{"formula": "Ge2ClF3", "sg": "P213", "xc": "DFT (r2SCAN)", "net magnetic moment μ [μ_B/atom]": 0.00}
{"formula": "Gd4NiGe3O13", "sg": "P63", "xc": "DFT (r2SCAN)", "remark": "the magnetic order is undecided", "net magnetic moment μ [μ_B/atom]": 0.00}
{"formula": "Zr5Cd2PbB8", "sg": "P3m1", "xc": "DFT (r2SCAN)", "net magnetic moment μ [μ_B/atom]": 0.00}
{"formula": "SrRhAs", "sg": "P2₁3", "xc": "DFT (r2SCAN)", "net magnetic moment μ [μ_B/atom]": 0.00}
{"formula": "Lu₂Cr₃O₁₂", "sg": "Fddd", "xc": "r2SCANh", "net magnetic moment μ [μ_B/atom]": 0.00}
{"formula": "smithite (AgAsS₂)", "sg": "C2/c", "xc": "r2SCAN+rVV10", "net magnetic moment μ [μ_B/atom]": 0.00}
{"formula": "Ba₃Y₂MoO₉", "sg": "Immm", "xc": "DFT (r2SCAN)", "net magnetic moment μ [μ_B/atom]": 0.00}
{"formula": "In2TiO5", "sg": "Cmcm", "xc": "hybrid DFT (HSE06)", "net magnetic moment μ [μ_B/atom]": 0.00}
{"formula": "copper(II) metasilicate", "sg": "P6̄2m", "xc": "r2SCAN+U+rVV10", "remark": "the magnetic order is undecided", "net magnetic moment μ [μ_B/atom]": 0.07}
{"formula": "B2 LuRh", "xc": "DFT (r2SCAN)", "net magnetic moment μ [μ_B/atom]": 0.00}
{"formula": "Nd2Rh2Al", "sg": "Fdd2", "xc": "DFT (r2SCAN)", "remark": "4f moments left out", "net magnetic moment μ [μ_B/atom]": 0.00}
{"formula": "V3Pt4", "sg": "I4/mmm", "xc": "DFT (r2SCAN)", "net magnetic moment μ [μ_B/atom]": 0.00}
{"formula": "TlGaThSe₄", "sg": "P4/nbm", "xc": "DFT (r2SCAN)", "net magnetic moment μ [μ_B/atom]": 0.00}
{"formula": "TaNb2Bi", "sg": "I4/mmm", "xc": "DFT (r2SCAN)", "net magnetic moment μ [μ_B/atom]": 0.00}
{"formula": "ZrSeS", "sg": "Imma", "xc": "r2SCAN+rVV10", "net magnetic moment μ [μ_B/atom]": 0.00}
{"formula": "MgZrTa₂O₈", "sg": "C2/c", "xc": "DFT (r2SCAN)", "net magnetic moment μ [μ_B/atom]": 0.00}
{"formula": "Rb₂HgH₄", "sg": "P2₁/m", "xc": "DFT (r2SCAN)", "net magnetic moment μ [μ_B/atom]": 0.00}
{"formula": "NbGeSb", "sg": "P4/nmm", "xc": "DFT (r2SCAN)", "net magnetic moment μ [μ_B/atom]": 0.00}
{"formula": "Cs2Ti6O6N3", "sg": "P-3", "xc": "DFT (r2SCAN)", "net magnetic moment μ [μ_B/atom]": 0.00}
{"formula": "HgBe₇Te₈", "sg": "Cm", "xc": "r2SCAN+rVV10", "net magnetic moment μ [μ_B/atom]": 0.00}
{"formula": "CaScHf₂ON₃", "sg": "P4/nmm", "xc": "DFT (PBEsol)", "net magnetic moment μ [μ_B/atom]": 0.00}
{"formula": "In3TiSe3S2", "sg": "P-3", "xc": "r2SCAN+rVV10", "net magnetic moment μ [μ_B/atom]": 0.00}
{"formula": "barium metatitanate", "sg": "C222₁", "xc": "DFT (r2SCAN)", "net magnetic moment μ [μ_B/atom]": 0.00}
{"formula": "NiPd₂Te₂", "sg": "P2₁/m", "xc": "DFT (r2SCAN)", "net magnetic moment μ [μ_B/atom]": 0.00}